DFT results

Q: What does r²SCAN give for cubic Ga₁₂Mg (Im3̄)?
A: The ε″ (interband, 0.5 eV) is 252, the ε″ (interband, 0.75 eV) is 127, the ε″ (interband, 1 eV) is 97, the ε″ (interband, 1.25 eV) is 62, the ε″ (interband, 1.5 eV) is 38 and the ε″ (interband, 2 eV) is 17.

Task: estimate the r²SCAN result for tetragonal CoNbTi₄ (P4/mmm).
Answer: saturation magnetisation μ_0M_s 0.058 T and spin polarization ratio at the Fermi level 5 %